Simulation summary

[r²SCAN] Ba2Ir2Sn2B (C2/m, No. 12): unsigned quadrupole coupling constant (QCC) of Ir = 91.4 MHz, highest Ir NQR frequency = 46.1 MHz
[r²SCAN] PtAu2Zn2 (Cmmm, No. 65): principal EFG component V_zz at the Pt site = -15.0 ×10²¹ V/m², (V_xx − V_yy)/V_zz at the Pt site = 0.96, principal EFG component V_zz at the Au site = -10.5 ×10²¹ V/m², (V_xx − V_yy)/V_zz at the Au site = 0.77, unsigned quadrupole coupling constant (QCC) of Au = 139 MHz, highest Au NQR frequency = 76.4 MHz
[HSE06 + spin-orbit coupling] germanium–Si0.78125Ge0.09375Sn0.125 heterointerface on a (001) Ge0.96875Sn0.03125 substrate (remark: the electron barrier from the first layer into the second missed its lab check): E_c(Si0.78125Ge0.09375Sn0.125) - E_c(Ge) = -0.363 eV
[r²SCAN] Zr2Ta3Fe (P63/mmc, No. 194): Curie temperature = 198 K
[r²SCAN] VWCoIr (Pmmm, No. 47): Weiss temperature = -120 K
[r²SCAN with HSE06 band edges] Nb2MoO8 (P1, No. 1), oxygen interstitial: ZPL energy for hole capture by the 0 charge state = 1.98 eV
[r²SCAN shifted to the HSE06 gap] NaCuPaS3 (Cmcm, No. 63): E_onset (direct absorption, α = 10/μm) = 3.93 eV
[r²SCAN+U] EuZn5 (P6/mmm, No. 191): Néel temperature = 12 K, magnetic ordering temperature in the mean-field approximation = 20 K, Weiss temperature = -34 K, magnon bandwidth = 3.1 meV, maximum magnon velocity = 2.1 km/s [lab value: Curie-Weiss temperature -18 K (CaCu5 type); EuZn5 (phase not stated): Néel temperature 10.6 K (Mossbauer spectroscopy)]
[HSE06 + spin-orbit coupling] Ca3C3Se (P-6m2, No. 187): relaxation-time-normalized electrical conductivity of the undoped crystal parallel to the a axis at 900 K = 6.7e-05 ×10¹⁸ per Ω m s, undoped electrical conductivity over relaxation time along the c axis at 900 K = 0.00012 ×10¹⁸ per Ω m s
[r²SCAN] BiPdSe (P213): lowest bulk plasmon energy = 16.27 eV
[r²SCAN+rVV10 shifted to the HSE06 gap] CsAuPaS3 (Cmcm, No. 63): refractive index for 589 nm light polarised parallel to the a-axis = 2.46, n (E ∥ b, λ = 589 nm) = 2.22, real part of the refractive index for E ∥ c at 589 nm = 2.54
[r²SCAN+rVV10] monolayer tin monosulfide/titanium(10-11) (remark: the sheet didn't stay whole): interface distance d = 1.423 Å